Calculated properties

compound & symmetry & system & theory & Seebeck coefficient (1e+18 cm⁻³ doping, 900 K) [uV/K] & Seebeck coefficient (1e+19 cm⁻³ doping, 900 K) [uV/K] & Seebeck coefficient (1e+20 cm⁻³ doping, 900 K) [uV/K] & Seebeck coefficient (1e+21 cm⁻³ doping, 900 K) [uV/K] \\
\hline
KSb4F13 & I4/m & electrons & r²SCAN + spin-orbit coupling & -745 & -547 & -349 & -154 \\